WF6···Si(NH2)(OSiH3)3 reactant complex leading to W(NHSi(OSiH3)3)F5 and HF in the gas phase, singlet; second reactant: a molecular model of an amino group on oxide; surface modeled: silicon oxynitride / ωB97X-D3(BJ) / d(W–F) for the bond broken by the reaction: 1.87 Å / W-F MBO (bond broken on reaction): 1.00 / d(H–N) for the bond broken by the reaction: 1.02 Å / H-N MBO (bond broken on reaction): 0.91 / r(W–N) for the bond made in the reaction: 2.26 Å / tungsten-nitrogen bond order from Mayer analysis for the bond that the reaction forms: 0.56
monoclinic (P21/c) HfO2 with Al on 3.12% of the cation sites and V on 3.12% of the cation sites, stress-free, one quasi-random Hf30AlVO64 cell / HSE (remark: not checked against measurements) / calculated VBM–CBM gap (counting any defect levels): 3.34 eV
a-InGaZnO (In:Ga:Zn = 1:4:1), In atom (with a share of the trapped electrons; neighbours O at 2.10, 2.13 and 2.59 Å; nearest metal In at 2.88 Å; 2.77 Å from the defect) at interstitial H (charge -1; as a hydroxyl; nearest metals Ga at 2.6 Å, In at 2.7 Å, In at 2.8 Å, In at 2.9 Å and Zn at 2.9 Å) / r2SCAN ΔSCF (remark: not checked against measurements; a learned potential made the glass; metals trap two of the electrons, and in HSE06 such forms are almost never as stable as charge +1; includes a lasting rearrangement of the glass; without the cell's charged background, about 0.2 eV higher per unit of positive charge) / In 3d binding energy relative to the average for indium in the defect-free film: -0.32 eV
Ti5CuSb3 [P63/mcm], r2SCAN structure / GGA-PBEsol / resistivity–mean free path product for transport along a, constant-λ approximation: 35.1 ×10⁻¹⁶ Ω m² / c-axis ρ₀λ figure of merit in the constant-mean-free-path approximation: 12.8 ×10⁻¹⁶ Ω m² / resistivity scaling figure of merit ρλ (constant-λ approximation, from orientation-averaged σ): 22.2 ×10⁻¹⁶ Ω m²
amorphous InGaZnO4 (a-InGaZnO4), Ga atom (bonded to 4 O; 3.44 Å from the defect) at an O vacancy (charge +2; the missing O was bonded to 1 In, 1 Ga and 2 Zn; nearest metals Zn at 1.9 Å, Ga at 2.4 Å, Zn at 2.5 Å, In at 2.6 Å and Ga at 3.4 Å) / r²SCAN (remark: not checked against measurements; a learned potential made the glass; includes a lasting rearrangement of the glass; without the cell's charged background, about 0.2 eV higher per unit of positive charge; with the core hole its sign may differ) / Ga 1s BE shift (initial state only) vs. mean Ga BE of the defect-free film: -0.01 eV / initial-state contribution to the Ga 1s binding energy shift, referenced to the same atom with no defect present: 0.11 eV
hexagonal ZrRhSn [P-62c], r2SCAN lattice parameters and atomic positions / r2SCAN + spin-orbit coupling + Boltzmann transport with a constant relaxation time (remark: the same calculation in r2SCAN missed its lab check on Hall coefficients for a constant mean free path; so anisotropic that a polycrystal's value can lie far from the mean) / ordinary RH at 295 K (H ∥ a, low-field limit, negative if electron-like): -7.71 ×10⁻¹⁰ m³/C / ordinary weak-field Hall coefficient at 295 K with the field along the c axis (negative for electron-like carriers): -3.39 ×10⁻¹⁰ m³/C / ordinary Hall effect (OHE) coefficient averaged over orientations at 295 K (weak field, negative for electrons): -6.27 ×10⁻¹⁰ m³/C
gas-phase reaction [In(OMe)]2 → 2 In(OMe) / a collision-limit estimate on PBE0-D3(BJ) (remark: not checked against measurements) / log10 of an upper bound on the high-pressure rate constant in s⁻¹ at 200 °C: 1.7 / log10 of an upper bound on the high-pressure rate constant in s⁻¹ at 300 °C: 4.5 / log10 of an upper bound on the high-pressure rate constant in s⁻¹ at 400 °C: 6.5
a-Ta2O5 (4.7 OH/nm²), reaction O-H* + Ru(EtCp)(dmpd) → O-Ru(EtCp)* + Hdmpd (Ru(EtCp)(dmpd) = (2,4-dimethylpentadienyl)(ethylcyclopentadienyl)ruthenium), 1.27 nm² slab cell, gas phase at 10 Pa / transition-state theory on ωB97M-V//r2SCAN+rVV10 (remark: not checked against measurements; one patch of a glass that a learned potential made; the slab has a lower form; with estimated vibrations) / Ea,des of the gaseous product at 250 °C (Arrhenius): 1.79 eV / base-10 logarithm of the product desorption rate constant in s⁻¹ at 250 °C: 2.4
bare Rh(111) slab, O atom (bonded to C, and to Rh of the surface; one of 3 alike) of intact adsorbed dicobalt hexacarbonyl tert-butylacetylene, surface concentration Γ = 1.01 nm⁻² / RPBE ΔSCF on r2SCAN+rVV10 geometries (remark: not checked against measurements; at best metastable, as a reacted form is lower) / core-level O 1s binding-energy shift (relative to O bonded to C in gaseous CCTBA, after adding the adsorbate-free surface's work function): -3.52 eV
Si(100)-(2×1):Cl with one Cl on each dimer atom, etch step (*Si)2SiCl2 → the surface without it + SiCl2(g) (SiCl2 leaving; once the site has reacted with 1 Cl2), A = 1.18 nm² per surface cell / HSE06-D3(BJ)//r2SCAN+rVV10 (remark: r2SCAN+rVV10 missed its lab check on desorption; includes the strain of a crowded layer) / ΔE to the separated products: 1.76 eV / desorption energy (E_des) of the gas-phase product: 0.39 eV
wurtzite AlN, antisite Al on the N sublattice (AlN), charge +3, spin 1/2, about C1 symmetry, nucleus: Al with 3 N at 1.79 to 1.94 Å and 1 Al at 2.31 Å, 2.31 Å from the atom with the most spin / DD-PBE0 on HSE06 geometries (remark: this charge is never the stable one) / ²⁷Al nuclear quadrupole coupling constant (NQCC): -19.1 MHz / local spin population from Voronoi analysis: 0.180 electrons
a-Si3N4 slab terminated by NH2 (4.3 nm⁻²) and NH (4.3 nm⁻²), (dimethylamino)dimethyl(3,3,3-trifluoropropyl)silane adsorbed, 1.16 nm² slab cell, gas phase at 10 Pa / transition-state theory on r2SCAN+rVV10 (remark: not checked against measurements; one patch of a glass that a learned potential made; the slab has a lower form) / log10 of the equilibrium site occupancy (fraction of sites) by the intact molecule at 250 °C, neglecting reactions: -7.0